Simulation summary

compound; theory; remark; 0 K thermochemical threshold energy [eV]
Cl-loss channel forming Te(SiH3)⁻ in DEA to gaseous Te(SiH3)Cl; PBE0-D3(BJ)//ωB97X-D3(BJ); not checked against measurements; 0.19